Simulation summary

Task: estimate the scalar-relativistic r²SCAN result for an isolated neutral P–Cs atom pair (lowest electronic state found).
Answer: HOMO level at 1.2 Å separation -4.22 eV, HOMO level at 1.3 Å separation -4.27 eV, HOMO level at 1.4 Å separation -4.31 eV, HOMO level at 1.5 Å separation -4.33 eV, HOMO level at 1.6 Å separation -4.32 eV and HOMO level at 1.8 Å separation -4.22 eV

Task: estimate the scalar-relativistic r²SCAN result for an isolated neutral He–Ar atom pair (lowest electronic state found).
Answer: HOMO level at 2 Å separation -10.09 eV, HOMO level at 2.2 Å separation -10.39 eV, HOMO level at 2.4 Å separation -10.54 eV, HOMO level at 2.6 Å separation -10.62 eV and HOMO level at 2.8 Å separation -10.66 eV

Task: estimate the scalar-relativistic r²SCAN result for an isolated neutral B–Cr atom pair (lowest electronic state found).
Answer: HOMO level at 0.1 Å separation -2.51 eV, HOMO level at 0.125 Å separation -4.85 eV, HOMO level at 0.15 Å separation -4.90 eV, HOMO level at 0.2 Å separation -4.96 eV, HOMO level at 0.25 Å separation -4.98 eV and HOMO level at 0.3 Å separation -4.62 eV

Q: What does scalar-relativistic r²SCAN give for an isolated neutral S–Ge atom pair (lowest electronic state found)?
A: The HOMO level at 0.2 Å separation is -4.03 eV, the HOMO level at 0.25 Å separation is -3.99 eV, the HOMO level at 0.3 Å separation is -3.70 eV, the HOMO level at 0.35 Å separation is -3.60 eV, the HOMO level at 0.4 Å separation is -3.90 eV and the HOMO level at 0.45 Å separation is -3.51 eV.

Task: estimate the scalar-relativistic r²SCAN result for an isolated neutral Pd–Ir atom pair (lowest electronic state found).
Answer: HOMO level at 0.9 Å separation -5.13 eV, HOMO level at 1 Å separation -5.33 eV, HOMO level at 1.1 Å separation -5.24 eV, HOMO level at 1.2 Å separation -4.85 eV, HOMO level at 1.3 Å separation -4.20 eV and HOMO level at 1.4 Å separation -4.30 eV

Task: estimate the scalar-relativistic r²SCAN result for an isolated pair of neutral Co and Zn atoms (lowest electronic state found).
Answer: HOMO level at 0.25 Å separation -5.74 eV, HOMO level at 0.3 Å separation -4.24 eV, HOMO level at 0.35 Å separation -4.92 eV, HOMO level at 0.4 Å separation -5.98 eV, HOMO level at 0.45 Å separation -6.26 eV and HOMO level at 0.5 Å separation -6.37 eV

Q: What does scalar-relativistic r²SCAN give for an isolated neutral Si–Bi atom pair (lowest electronic state found)?
A: The HOMO level at 2 Å separation is -6.04 eV and the HOMO level at 2.2 Å separation is -5.71 eV.

Q: What does scalar-relativistic r²SCAN give for an isolated neutral Ar–Au atom pair (lowest electronic state found)?
A: The HOMO level at 2.2 Å separation is -5.23 eV, the HOMO level at 2.4 Å separation is -5.51 eV, the HOMO level at 2.6 Å separation is -5.73 eV, the HOMO level at 2.8 Å separation is -5.91 eV and the HOMO level at 3 Å separation is -6.05 eV.

Task: estimate the scalar-relativistic r²SCAN result for an isolated neutral He–As atom pair (lowest electronic state found).
Answer: HOMO level at 0.07 Å separation -7.43 eV, HOMO level at 0.1 Å separation -7.38 eV, HOMO level at 0.125 Å separation -7.29 eV, HOMO level at 0.15 Å separation -7.18 eV, HOMO level at 0.2 Å separation -7.02 eV and HOMO level at 0.25 Å separation -6.96 eV

Q: What does scalar-relativistic r²SCAN give for an isolated neutral Ga–Cs atom pair (lowest electronic state found)?
A: The HOMO level at 0.7 Å separation is -3.10 eV, the HOMO level at 0.8 Å separation is -3.17 eV, the HOMO level at 0.9 Å separation is -3.20 eV, the HOMO level at 1 Å separation is -3.30 eV, the HOMO level at 1.1 Å separation is -3.39 eV and the HOMO level at 1.2 Å separation is -3.44 eV.

Task: estimate the scalar-relativistic r²SCAN result for an isolated neutral C–K atom pair (lowest electronic state found).
Answer: HOMO level at 0.35 Å separation -3.71 eV, HOMO level at 0.4 Å separation -3.71 eV, HOMO level at 0.45 Å separation -3.89 eV, HOMO level at 0.5 Å separation -4.51 eV, HOMO level at 0.6 Å separation -5.01 eV and HOMO level at 0.7 Å separation -4.01 eV

Q: What does scalar-relativistic r²SCAN give for an isolated pair of neutral O and Cs atoms (lowest electronic state found)?
A: The HOMO level at 0.5 Å separation is -2.76 eV, the HOMO level at 0.6 Å separation is -3.31 eV, the HOMO level at 0.7 Å separation is -3.05 eV, the HOMO level at 0.8 Å separation is -2.75 eV, the HOMO level at 0.9 Å separation is -2.56 eV and the HOMO level at 1 Å separation is -2.51 eV.